DFT results

Formula, Symmetry, Functional, Stiffness matrix element C11 [GPa], Stiffness matrix element C12 [GPa], Stiffness matrix element C13 [GPa], Stiffness matrix element C33 [GPa], Stiffness matrix element C44 [GPa]
PbBi2HfO6, R3, MACE-MPA-0 (machine-learned potential), 106.9, 105.0, 41.98, 69.45, 17.42